compound & symmetry & method & result \\
\hline
TlCu2(SeO3)2 & P-1 & HSE06 hybrid DFT & sizes of the largest moments within atomic spheres (Cu) 0.39 μB \\
neptunium diarsenide (NpAs2) & P4/nmm & r2SCAN meta-GGA & resistivity times mean free path along worst axis 176 ×10⁻¹⁶ Ω m² \\
Cs2KLuCl6 & Fm-3m & r²SCAN+rVV10 & electrons per atom (filled shells, Cs 5p) 6.0; band centre from the valence band top (filled shells, Cs 5p) -6.01 eV; electrons per atom (filled shells, K 3p) 6.0; band centre from the valence band top (filled shells, K 3p) -10.68 eV; electrons per atom (filled shells, Lu 5d) 1.8; electrons per atom (filled shells, Lu 4f) 14 \\
K3Cu3P2 & R-3m & r2SCAN meta-GGA & electron mass (in the ab plane) 0.38 m_e; electron mass (along c) 0.71 m_e \\
Ba8IrPd3 & C222 & r2SCAN meta-GGA & mean Bader basin volume (Ba) 44.6 Å³; mean Bader basin volume (Ir) 41.9 Å³; mean Bader basin volume (Pd) 44.9 Å³ \\
NiCu2 & Cm & r2SCAN meta-GGA & net magnetic moment 0.1 μB/atom \\
Zn2Ga5Sn & Immm & r2SCAN meta-GGA & states at Fermi level with spin-orbit coupling 0.35 per eV per atom \\
Y2IrGe2 & C2/m & r2SCAN meta-GGA & volume 21 Å³/atom \\
Ba8RhP3Br4 & R-3m & r²SCAN+rVV10 & nearest neighbours (Ba–Rh) 3.10 Å; nearest neighbours (Ba–P) 3.16 Å; nearest neighbours (Ba–Br) 3.47 Å \\
Mg3InSe4 & P-43m & r²SCAN+rVV10 & states at the Fermi level per eV per atom of its element (In 5s) 0.94; states at the Fermi level per eV per atom of its element (In 5p) 0.086; states at the Fermi level per eV per atom of its element (Se 4p) 0.26 \\
NASICON-type KSn2(PO4)3 & - & HSE06 hybrid DFT & computed least direct gap 5.82 eV; computed band gap with spin-orbit coupling 5.80 eV; computed least direct gap with spin-orbit coupling 5.82 eV \\
Sr2MgZn6 & P-3m1 & r2SCAN meta-GGA & unscreened plasma energy of free electrons 5.05 eV; least unscreened plasma energy over polarisations 4.45 eV; lowest plasmon 10.65 eV; plasmonic quality −ε1/ε2 at 633 nm 1.4; sunlight absorbed by an opaque piece 23 %; daylight through a 10 nm film 31 % \\
MnAlSi & Pnma & HSE06 hybrid DFT & computed band gap 1.9 eV \\
La4CoRh & C2/m & r2SCAN meta-GGA & elastic constant (C11) 21.5 GPa; elastic constant (C12) 17.6 GPa; elastic constant (C13) 20.4 GPa; elastic constant (C22) 57.1 GPa; elastic constant (C23) 37.0 GPa; elastic constant (C33) 55.9 GPa \\
Ca2Au15In2 & R-3m & r2SCAN meta-GGA & colour CIELAB (L*) 83; colour CIELAB (a*) 4; colour CIELAB (b*) 8; colour CIELAB (C*) 9 \\
bismuth(III) chloride (BiCl3) & P-31m & r²SCAN+rVV10 shifted to the HSE06 gap & refractive index at 589 nm (across c) 2.17; refractive index at 589 nm (along c) 2.10 \\
C10H10Br6N2O2U & P-1 & r²SCAN+rVV10 & distance to the next valence band 0.01 eV \\
TiTe2 & R-3m & r²SCAN+rVV10 & colour CIELAB (L*) 64; colour CIELAB (a*) -3; colour CIELAB (b*) -2; colour CIELAB (C*) 4 \\
TaRh2Au & P4/mmm & r2SCAN meta-GGA & mean Bader charge (Ta) 1.63 e; mean Bader charge (Rh) -0.48 e; mean Bader charge (Au) -0.68 e \\
ScIrGa & P-62m & r2SCAN meta-GGA & plasma frequency 3.42 eV; rms Fermi velocity 3.62 ×10⁵ m/s; resistivity times mean free path 16.6 ×10⁻¹⁶ Ω m²; lowest plasma frequency 2.63 eV; highest plasma frequency 4.62 eV; resistivity times mean free path along best axis 9.39 ×10⁻¹⁶ Ω m² \\
copper germanium telluride (Cu2GeTe3) & Imm2 & r²SCAN+rVV10 & colour CIELAB (L*) 65; colour CIELAB (a*) -3; colour CIELAB (b*) -4; colour CIELAB (C*) 5 \\
AgFeCl5 & C2/c & r²SCAN+U+rVV10 & energy above hull 66 meV/atom; density 3.08 g/cm³ \\
Hf6Co7Ga16 & Fm-3m & r2SCAN meta-GGA & log moment slope with log volume 8.66; hydrostatic bulk modulus 132 GPa \\
NbIBrCl2 & Immm & r²SCAN+rVV10 & electron density of states mass 3.0 m_e; effective density of conduction states at 300 K 1.3e+20 per cm³; distance to the next conduction band 0.22 eV; hole mass 15 m_e; hole density of states mass 19 m_e; effective density of valence states at 300 K 2e+21 per cm³ \\